Calculated properties

MoFe8 (I4/mmm, No. 139), lattice fixed to that of MoCr8 / PET-OMat-S (machine-learned potential) / lowest optical phonon at the zone centre (negative if imaginary) 129.1 cm⁻¹
Ti5Cr (P4/mmm, No. 123) / DFT (PBEsol) / lowest optical phonon at the zone centre (negative if imaginary) 76.64 cm⁻¹
Sc2NiZn (P4/mmm, No. 123) / DFT (r2SCAN) / lowest optical phonon at the zone centre (negative if imaginary) 117.5 cm⁻¹
hexagonal delafossite ScCuO2 / DFT (PBEsol) / lowest optical phonon at the zone centre (negative if imaginary) 52.09 cm⁻¹ / mean electronic relative permittivity 6.048 / long-wavelength refractive index (mean over directions) 2.459 / birefringence (extraordinary less ordinary index) -0.163
Fe5NiGa2 (I4/mmm, No. 139), (100) biaxial strain, ε = -3% / hybrid DFT (HSE06) / lowest optical phonon at the zone centre (negative if imaginary) 76.55 cm⁻¹
TiPd2 (I4/mmm, No. 139) / PET-OMAD-S (machine-learned potential) / lowest optical phonon at the zone centre (negative if imaginary) 141.4 cm⁻¹
CuAgCdSnS2Te2 (C2) / rev-vdW-DF2 / lowest optical phonon at the zone centre (negative if imaginary) 25.50 cm⁻¹
hexagonal-diamond germanium (P6_3/mmc, No. 194), uniaxially strained by +2% along [1-100], zero transverse strain / Tersoff (force field) / lowest optical phonon at the zone centre (negative if imaginary) 108.5 cm⁻¹